Simulation summary

## Mg2Cu3Al in No. 194
r2SCAN meta-GGA results
Cu quadrupolar coupling constant C_Q (absolute value): 21.9 MHz
maximum copper nuclear quadrupole resonance (NQR) frequency: 11.8 MHz
EFG V_zz (Al): -1.72 ×10²¹ V/m²
Al-site field-gradient asymmetry parameter: 0.00
Al quadrupolar coupling constant C_Q (absolute value): 6.10 MHz
maximum aluminum nuclear quadrupole resonance (NQR) frequency: 1.83 MHz

## MnCr2Se6 in No. 12
r2SCAN+rVV10 results
Cr quadrupolar coupling constant C_Q (absolute value): 1.95 MHz
maximum chromium nuclear quadrupole resonance (NQR) frequency: 0.989 MHz

## CaAlAtO6 in P-31c
r2SCAN meta-GGA results
Al quadrupolar coupling constant C_Q (absolute value): 1.09 MHz
maximum aluminum nuclear quadrupole resonance (NQR) frequency: 0.328 MHz
EFG V_zz (At): 5.00 ×10²¹ V/m²
At-site field-gradient asymmetry parameter: 0.00
EFG V_zz (O): 13.8 ×10²¹ V/m²
O-site field-gradient asymmetry parameter: 0.31

## C15H5NO9Ru3S in No. 2
r2SCAN+rVV10 results
S quadrupolar coupling constant C_Q (absolute value): 13.7 MHz
maximum sulfur nuclear quadrupole resonance (NQR) frequency: 7.16 MHz

## HfZrTiNi4As4 in Pm
r2SCAN meta-GGA results
Zr quadrupolar coupling constant C_Q (absolute value): 12.0 MHz
maximum zirconium nuclear quadrupole resonance (NQR) frequency: 3.45 MHz
EFG V_zz (Ti): -2.16 ×10²¹ V/m²
Ti-site field-gradient asymmetry parameter: 0.31
Ti quadrupolar coupling constant C_Q (absolute value): 12.9 MHz
maximum titanium nuclear quadrupole resonance (NQR) frequency: 2.73 MHz

## Ni7GaAs2Te2 in No. 139
r2SCAN meta-GGA results
As quadrupolar coupling constant C_Q (absolute value): 46.4 MHz
maximum arsenic nuclear quadrupole resonance (NQR) frequency: 23.2 MHz
EFG V_zz (Te): -1.47 ×10²¹ V/m²
Te-site field-gradient asymmetry parameter: 0.00

## BaCaN in No. 156
r2SCAN+rVV10 results
Ca quadrupolar coupling constant C_Q (absolute value): 1.17 MHz
maximum calcium nuclear quadrupole resonance (NQR) frequency: 0.251 MHz
EFG V_zz (N): 0.86 ×10²¹ V/m²
N-site field-gradient asymmetry parameter: 0.00
N quadrupolar coupling constant C_Q (absolute value): 0.423 MHz
maximum nitrogen nuclear quadrupole resonance (NQR) frequency: 0.317 MHz

## SrAg2Al2 in No. 139
r2SCAN meta-GGA results
Al quadrupolar coupling constant C_Q (absolute value): 2.76 MHz
maximum aluminum nuclear quadrupole resonance (NQR) frequency: 0.829 MHz

## VCoGe in Pnma
r2SCAN meta-GGA results
Co quadrupolar coupling constant C_Q (absolute value): 11.4 MHz
maximum cobalt nuclear quadrupole resonance (NQR) frequency: 2.19 MHz
EFG V_zz (Ge): 3.70 ×10²¹ V/m²
Ge-site field-gradient asymmetry parameter: 0.98
Ge quadrupolar coupling constant C_Q (absolute value): 17.6 MHz
maximum germanium nuclear quadrupole resonance (NQR) frequency: 2.69 MHz

## SrMnZrN3 in No. 11
r2SCAN meta-GGA results
Mn quadrupolar coupling constant C_Q (absolute value): 49.6 MHz
maximum manganese nuclear quadrupole resonance (NQR) frequency: 14.9 MHz
EFG V_zz (Zr): 7.25 ×10²¹ V/m²
Zr-site field-gradient asymmetry parameter: 0.01
Zr quadrupolar coupling constant C_Q (absolute value): 30.9 MHz
maximum zirconium nuclear quadrupole resonance (NQR) frequency: 9.26 MHz

## FrCuCoS2 in No. 119
r2SCAN meta-GGA results
S quadrupolar coupling constant C_Q (absolute value): 3.71 MHz
maximum sulfur nuclear quadrupole resonance (NQR) frequency: 2.09 MHz

## Cs2ReBrCl5 in I4mm
r2SCAN+rVV10 results
Re quadrupolar coupling constant C_Q (absolute value): 141 MHz
maximum rhenium nuclear quadrupole resonance (NQR) frequency: 42.4 MHz
EFG V_zz (Br): 31.8 ×10²¹ V/m²
Br-site field-gradient asymmetry parameter: 0.00
Br quadrupolar coupling constant C_Q (absolute value): 237 MHz
maximum bromine nuclear quadrupole resonance (NQR) frequency: 119 MHz